| Formula | Space group | Theory | Result |
|---|---|---|---|
| strontium pernitride | I4/mmm | HSE06 | magnetization M 0.00 μ_B/atom |
| Cs2PdSb2 | I4/m | HSE06 | theoretical VBM–CBM gap 1.06 eV |